Simulation summary

Task: estimate the r2SCAN+rVV10 result for La4HfZrRu2As4O4 (space group I-42m, no. 121) (remark: doubtful: it includes the strain energy of another functional's geometry).
Answer: alloy formation enthalpy from the P-4m2 parent compounds La2ZrRuAs2O2 and La2HfRuAs2O2 -0.127 meV per atom